Compound & Symmetry & Case & Functional & Longest distance from Hf to its first shell of neighbours [Å] & Change in volume [%] \\
\hline
ordered Hf$_{0.5}$Zr$_{0.5}$O$_{2}$ & Pc & at p = 1.5 GPa & PBE & 2.262 & -0.792 \\